Simulation summary

compound  space group  system  method  remark  result
Li6HoB3O9  P21/c  Mg_{Ho} center  HSE06  further charges may be stable; 4f levels left out  transition level ε(0/-1) measured from the VBM 0.82 eV; transition level ε(0/-1) measured down from the CBM 5.77 eV
TiSc2O5(100) surface  Cmc21  terminated by TiSc2O5 over TiSc2O5, from the bulk band edges  HSE06  -  ionization potential (IP) 7.2 eV